DFT results

| Crystal | Case | Functional | Remark | Result |
|---|---|---|---|---|
| hydroxylated bixbyite In2O3(111), with 3.4 bridging OH per nm², after adsorbing 1.1 HF per nm² | 1.78 nm² cell | r2SCAN+rVV10 | a rebuilt layer, which a real surface needn't reach | mean Bader charge before modification of surface In bonded to 1 F of the added atoms 1.93 e; mean net atomic charge (Bader) after modification, surface In with 1 added F neighbours 1.99 e; average initial length of the In–O back bonds left unbroken by the modification, for surface In atoms that bond to 1 added F 2.178 Å; mean In–O back-bond length after modification, intact back bonds of surface In bonded to 1 added F 2.212 Å |
| initially bare MgO(100) with 0.7 O per nm² removed and 2 Cl put in place of each | simulation cell with a 1.41 nm² cross-section parallel to the surface | r2SCAN+rVV10 | - | mean Bader charge before modification of surface Mg bonded to 1 Cl of the added atoms 1.74 e; mean net atomic charge (Bader) after modification, surface Mg with 1 added Cl neighbours 1.74 e; average initial length of the Mg–O back bonds left unbroken by the modification, for surface Mg atoms that bond to 1 added Cl 2.094 Å; mean Mg–O back-bond length after modification, intact back bonds of surface Mg bonded to 1 added Cl 2.093 Å |
| molybdenum (110) surface, bare before adsorption, with 14.3 × 10¹⁴ F atoms/cm² adsorbed | simulation cell with a 0.84 nm² cross-section parallel to the surface | r2SCAN+rVV10 | - | mean Bader charge before modification of surface Mo bonded to 2 F of the added atoms -0.07 e; mean net atomic charge (Bader) after modification, surface Mo with 2 added F neighbours 0.53 e; pre-modification average Mo–Mo back-bond distance (bonds that remain unbroken) at surface Mo sites that bind 2 added F 2.695 Å; avg. Mo-Mo back bond length, modified surface, intact bonds, surface Mo with 2 added F 2.694 Å |
| pristine rutile SnO₂(110) after adsorption of 2.3 HCl/nm² | simulation cell with a 1.29 nm² cross-section parallel to the surface | r2SCAN+rVV10 | sensitive to the slab's thickness | mean Bader charge before modification of surface Sn bonded to 1 Cl of the added atoms 2.53 e; mean net atomic charge (Bader) after modification, surface Sn with 1 added Cl neighbours 2.52 e; average initial length of the Sn–O back bonds left unbroken by the modification, for surface Sn atoms that bond to 1 added Cl 2.035 Å; mean Sn–O back-bond length after modification, intact back bonds of surface Sn bonded to 1 added Cl 2.091 Å |